Simulation summary

| Crystal | Space group | Case | Functional | Remark | Result |
|---|---|---|---|---|---|
| CdZn$_3$S$_4$ | Cm | (010)-oriented surface, d$_{slab}$ = 3.9 Å | DFT-PBEsol | - | CBM depth below vacuum 3.39 eV |
| Ti$_3$Pt$_3$Ge$_2$Si | Imm2 | (100)-oriented surface, d$_{slab}$ = 4.2 Å | MACE-MPA-0 (machine-learned potential) | - | specific surface energy 1.61 J/m2 |
| PdCuP2O7 | C2 | neutral O vacancy (site 1 of 4), 33-atom cell, from the pure elements | DFT-PBEsol | not the ground state | formation energy E$_f$ 3.59 eV |
| Rb$_2$PbCd$_2$Se$_4$ | C2/m | - | DFT-r2SCAN | - | volume per atom 31.6 Å^3/atom |
| BaSr3Rh4Co4Sn8 | I4mm | - | DFT-r2SCAN | - | ρ 7.744 g/cm3; mean NN distance 2.751 angstrom; unit-cell edge length a 6.413 angstrom; c-axis lattice parameter 20.82 angstrom; mean nearest-neighbour (NN) distance of barium for a coordination number of 18 3.523 angstrom; mean nearest-neighbour (NN) distance of strontium for a coordination number of 18 3.500 angstrom |
| Sc$_2$N | P6$_3$mc | (11-20)-oriented surface, d$_{slab}$ = 8.0 Å | HISS | - | electronic DOS in a window of about ±0.2 eV centered on the Fermi energy 0.715 states/eV per atom |
| Mg$_5$Cd$_3$S$_8$ | P-4 | - | DD-r²SCANH | - | computed width of the largest electronic gap close to E$_F$ 4.237 eV; computed ε(lowest unoccupied) − ε(highest occupied) 4.237 eV |
| ZnPb$_3$Se$_4$ | Pm-3m | - | DFT-PBEsol | - | K$_0$ 56 GPa |
| CaNi$_2$Ga | P6$_3$/mmc | (10-10)-oriented surface, d$_{slab}$ = 7.1 Å | DFT-PBEsol | - | specific surface energy 1.72 J/m2 |
| La$_2$Rh$_4$ZnGa$_3$ | P-4m2 | neutral vacancy on the Ga sublattice ($\mathrm{V_{Ga}}$) (5-fold site), supercell size: 30 atoms | r²SCAN+rVV10+SOC | - | electronic DOS in a window of about ±0.4 eV centered on the Fermi energy 0.456 states/eV per atom |
| In$_3$Ga$_4$P$_3$As$_4$ | R3m | substitutional Ge impurity at the In site ($\mathrm{Ge_{In}}$) (next to 4 As), substitution level 1/9 | DFT-HSE06 | doubtful: it includes the strain energy of another functional's geometry | substitution energy 1.25 eV |
| Ti$_6$PdSn | Pm-3 | - | DFT-r2SCAN | - | electronic DOS in a window of about ±0.4 eV centered on the Fermi energy 1.117 states/eV per atom |
| SrCaO$_4$ | C2/m | - | DFT-HSE06 | - | closest atom–atom distance 1.466 angstrom |
| Cr$_2$CoB$_2$ | P4/mbm | - | SevenNet-l3i5 (machine-learned potential) | without LO-TO splitting | highest optical phonon frequency at Γ 628 1/cm |
| Hf$_3$CuGa$_3$ | C2/m | - | BEEF-vdW | - | electronic DOS in a window of about ±0.4 eV centered on the Fermi energy 0.575 states/eV per atom |
| KAlSTe | I2$_1$2$_1$2$_1$ | - | DFT-r2SCAN | - | K$_0$ 27 GPa |
| V$_4$MoRh$_5$ | P4/mmm | substitutional Ti impurity at the vanadium site ($\mathrm{Ti_{V}}$) (site 1 of 2), 25% Ti-doped | rSCAN | - | electronic DOS in a window of about ±0.4 eV centered on the Fermi energy 0.977 states/eV per atom |
| In$_5$As$_2$Sb$_3$ | Imm2 | (100)-oriented surface, d$_{slab}$ = 9.0 Å | DFT-r2SCAN | - | CBM depth below vacuum 3.82 eV |
| BaRh$_6$Ge$_4$ | P-6m2 | neutral vacancy on the Ge sublattice ($\mathrm{V_{Ge}}$) (10-fold site), supercell size: 33 atoms | DFT-r2SCAN | - | electronic DOS in a window of about ±0.4 eV centered on the Fermi energy 0.522 states/eV per atom |
| CaCu$_2$GeS$_4$ | I-42m | (100)-oriented surface, d$_{slab}$ = 14.5 Å | DFT-PBEsol | - | specific surface energy 0.72 J/m2 |
| CoNi$_2$Se$_4$ | C2/m | (001)-oriented surface, d$_{slab}$ = 5.3 Å | DFT-r2SCAN | - | specific surface energy 0.72 J/m2 |
| Hf$_2$O | P4$_2$/mnm | - | DFT (LDA) | - | electronic DOS in a window of about ±0.4 eV centered on the Fermi energy 0.483 states/eV per atom |
| VRh5 | Cmmm | - | DFT-PBEsol | - | K$_0$ 287 GPa |
| Ti$_3$FeIr$_2$ | P4/mmm | - | DFT-r2SCAN | - | electronic DOS in a window of about ±0.4 eV centered on the Fermi energy 0.711 states/eV per atom |
| Hf$_3$Ru$_2$Ni | P4/mmm | (110)-oriented surface, d$_{slab}$ = 4.5 Å | DFT-PBEsol | - | electronic DOS in a window of about ±0.2 eV centered on the Fermi energy 0.601 states/eV per atom |
| NaSe | P63/mmc | (11-20) surface, 9.3 Å film | DFT-HSE06 | - | computed lowest direct band-gap energy E$_{dir}$ 1.723 eV |
| BaYPt$_2$ | P4/mmm | (110)-oriented surface, d$_{slab}$ = 5.0 Å | DFT-PBEsol | - | E$_{vac}$ − E$_F$ 2.56 eV |
| VTeI | P21/m | sheet, 2 layers | HSE06+D3 | - | CBM depth below vacuum 4.56 eV |
| SrReF$_6$ | R-3 | - | DFT-PBEsol | - | computed width of the largest electronic gap close to E$_F$ 1.598 eV; computed ε(lowest unoccupied) − ε(highest occupied) 1.598 eV |
| Sr$_2$SbBr | R-3m | (11-20)-oriented surface, d$_{slab}$ = 7.1 Å | HSE12 | - | VBM depth below vacuum 3.86 eV |
| Ca$_2$HfIr$_3$ | P6$_3$/mmc | (10-10)-oriented surface, d$_{slab}$ = 4.9 Å | DFT-r2SCAN | - | electronic DOS in a window of about ±0.2 eV centered on the Fermi energy 0.748 states/eV per atom |
| HfPd$_2$In | P4/mmm | - | DFT-r2SCAN | - | electronic DOS in a window of about ±0.2 eV centered on the Fermi energy 0.458 states/eV per atom; Fermi velocity averaged over the Fermi surface 4.601 10⁵ m/s |